tetragonal Ba4F4I3Cl (I4mm) | HSE06@PBE | calculated band gap: 5.13 eV
trigonal Ag2F(10-10) (P-3m1), 5.0 Å thin film | MS2 | calculated band gap: 0.00 eV; vs expt.: bulk Ag2F (hexagonal, P-3m1): band gap = 0 eV (a metal, no gap)